r2SCAN on r2SCAN+rVV10 geometries gives a surface Zn atom (bonded to 3 O, and to F of the adsorbate; level with the adsorbate-free surface's top heavy atom; Zn-O 1.89 to 2.02 Å, Zn-adsorbate F 2.07 Å) beside reacted HF (split into F (on Zn) and H (on O)) on ZnO(10-10) (wurtzite, clean surface) (coverage 0.75 per nm²) (remark: other products may be lower) an initial-state Bader charge of Zn (no core hole) of 1.32 e and a final-state Bader charge of Zn, including the core-hole charge of 1.89 e.

DFT (r2SCAN) gives the point defect Zn_Al in AlRh (space group #221) a Bader charge on Zn of 0.45 e, a μ(Zn) of 0 Bohr magnetons, a relaxation volume ΔV_rel of -0.3 Å³, a minimum Zn-Rh distance of 2.60 angstrom and a minimum Zn-Al distance of 2.96 angstrom.

DFT (r2SCAN) predicts that the (Al_Zn–H_i) defect complex in cubic ZnS (charge 0, atom: Zn with 4 S at 2.34 to 2.38 Å, 2.3 Å from the defect) has a ground-state partial charge on zinc from Bader analysis of 0.97 e and a Δq_Bader(Zn) relative to the pristine bulk of 0.03 e.